Computed values

| crystal | symmetry | method | result |
|---|---|---|---|
| YIn(PO4)2 | #119 | r2SCAN + spin-orbit coupling | spin splitting of the valence band 0.00 meV; magnitude of the conduction-band spin splitting 0.00 meV |
| C16H26Cl2N2O16 | #2 | r2SCAN + spin-orbit coupling | spin splitting of the valence band 0.00 meV; k-linear spin-splitting coefficient of the valence band 0.00 eV Å; magnitude of the conduction-band spin splitting 0.00 meV; conduction band spin splitting parameter αc 0.00 eV Å |
| Sr2(CN2)Br2 | #12 | r2SCAN + spin-orbit coupling | spin splitting of the valence band 0.00 meV; k-linear spin-splitting coefficient of the valence band 0.00 eV Å; magnitude of the conduction-band spin splitting 0.00 meV; conduction band spin splitting parameter αc 0.00 eV Å |
| LiH2F3 | Pnma | r2SCAN + spin-orbit coupling | spin splitting of the valence band 0.00 meV; k-linear spin-splitting coefficient of the valence band 0.00 eV Å; magnitude of the conduction-band spin splitting 0.00 meV; conduction band spin splitting parameter αc 0.00 eV Å |
| YBiSiO5 | #61 | r2SCAN + spin-orbit coupling | spin splitting of the valence band 0.00 meV; k-linear spin-splitting coefficient of the valence band 0.00 eV Å; magnitude of the conduction-band spin splitting 0.00 meV; conduction band spin splitting parameter αc 0.00 eV Å |
| RbK2Br3 | #164 | r2SCAN + spin-orbit coupling | spin splitting of the valence band 0.00 meV; k-linear spin-splitting coefficient of the valence band 0.00 eV Å; magnitude of the conduction-band spin splitting 0.00 meV; conduction band spin splitting parameter αc 0.00 eV Å |
| RbTl2ScBr6 | #148 | r2SCAN + spin-orbit coupling | spin splitting of the valence band 0.00 meV; k-linear spin-splitting coefficient of the valence band 0.00 eV Å; conduction-band spin-orbit splitting ΔSO 0.097 eV; magnitude of the conduction-band spin splitting 0.00 meV; conduction band spin splitting parameter αc 0.00 eV Å |
| LiI | P63/mmc | r2SCAN + spin-orbit coupling | spin splitting of the valence band 0.00 meV; k-linear spin-splitting coefficient of the valence band 0.00 eV Å; magnitude of the conduction-band spin splitting 0.00 meV; conduction band spin splitting parameter αc 0.00 eV Å |